DFT results

Mo_W–H_ad defect pair in a free-standing trigonal-prismatic (2H) WSe2 monolayer | r²SCAN+rVV10 (remark: the same atoms are lower as another defect; such values missed their lab check) | donor level (+/0) above E_v: 0.59 eV | donor level (+/0) below E_c: 1.11 eV | vacuum-referenced (+1/0) charge transition level: -4.76 eV | acceptor level (0/-) above E_v: 1.50 eV | acceptor level (0/-) below E_c: 0.20 eV | vacuum-referenced (0/-1) charge transition level: -3.84 eV
P substitutional at the S site of freestanding single-layer 2H-MoS2 | HSE06 (remark: such values missed their lab check) | acceptor level (0/-) above E_v: 0.75 eV | acceptor level (0/-) below E_c: 1.47 eV | vacuum-referenced (0/-1) charge transition level: -5.62 eV
rutile TiO2 (P42/mnm), Mn interstitial defect (Mn_i) | HSE06 (remark: a lower state may be missing; less sure for a partly filled d or f shell; a charge may not be stable; an unsure finite-size correction; the host's gap is unsure; this method missed its lab check) | transition level (7+/4+) above E_v: 0.10 eV | transition level (7+/4+) below E_c: 3.31 eV
monoclinic B4C (Cm), As interstitial defect (As_i) | DD-RSH-CAM (remark: a lower state may be missing; this method missed its lab check) | transition level (-/3-) above E_v: 3.51 eV | transition level (-/3-) below E_c: 0.51 eV